r²SCAN+D3(BJ) gives NaRhF6 (#148) (-0.8% biaxial strain in the (0001) plane) a net spin moment of 0.25 Bohr magnetons per atom.
r2SCAN meta-GGA predicts that NaLi2Fe3O6 (#12) has a net spin moment of 1.25 Bohr magnetons per atom.
PBEsol+U+SOC gives EuMn2P2 (#164) a net spin moment of 2.10 Bohr magnetons per atom.
PBEsol+SOC predicts that WCo4Al3 (I4/mmm) has a net spin moment of 0.36 Bohr magnetons per atom.
HSE03 predicts that Mg2OsRuO8 (#3) has a net spin moment of 0.17 Bohr magnetons per atom.
r²SCAN+D3(BJ) predicts that MoVS2Se2 (#156) (at 4 GPa) has a net spin moment of 0.16 Bohr magnetons per atom.
MS-PBEl gives CrAsSiO (#129) a net spin moment of 0.00 Bohr magnetons per atom.
DFT-LDA predicts that MnFe3 (P63/mmc) has a net spin moment of 2.78 Bohr magnetons per atom.
r2SCAN meta-GGA predicts that L12 FePd3 (Pm-3m) (+4.5% biaxial strain in the (110) plane, other dimensions held) has a net spin moment of 1.11 Bohr magnetons per atom. Experiment gives unstrained FePd3 (Cu3Au type, Pm-3m) a saturation moment per atom of 1.06 μB (300 K).
r²SCAN+rVV10 predicts that MnNiPdSe6 (#149) (remark: not the ground state) has a net spin moment of 0.34 Bohr magnetons per atom.
r2SCAN meta-GGA gives Fe2InPb (#44) a net spin moment of 1.25 Bohr magnetons per atom.
HSE06 hybrid DFT predicts that La2NdYPd4 (#8) has a net spin moment of 0.41 Bohr magnetons per atom.